1. monoclinic Ca2 O6 Pd1 Zr1 (C2/m, monoclinic): r2SCAN magnetization M 0.0 μB per atom